tantalum trialuminide (I4/mmm), D0₂₂, ideal tension in [111], relaxed transverse and shear stresses; DFT (r2SCAN); bond distance r_Ta–Al (bond with the largest elongation, ε_tensile = 0%) 2.861 angstrom; bond distance r_Ta–Al (bond with the largest elongation, ε_tensile = 1%) 2.883 angstrom; bond distance r_Ta–Al (bond with the largest elongation, ε_tensile = 2.5%) 2.916 angstrom; bond distance r_Ta–Al (bond with the largest elongation, ε_tensile = 5%) 2.974 angstrom; bond distance r_Ta–Al (bond with the largest elongation, ε_tensile = 7.5%) 3.031 angstrom; bond distance r_Ta–Al (bond with the largest elongation, ε_tensile = 10%) 3.090 angstrom